amorphous Al2O3 with a surface OH density of 7.2 nm⁻², surface Al atom (bonded to 4 O, and to C of the adsorbate; 1.5 Å below the adsorbate-free surface's top heavy atom) beside intact adsorbed CH2, adsorbed at a surface density of 0.90 × 10¹⁴ per cm² | r²SCAN on r²SCAN+rVV10 geometries (remark: one small patch, and a learned potential made the glass; the surface is metastable, as it has a lower form; at best metastable, as a reacted form is lower; a bond of the surface opens) | Bader charge of Al (ground state): 2.44 e | Bader charge of Al (with the core hole, counting its charge): 2.74 e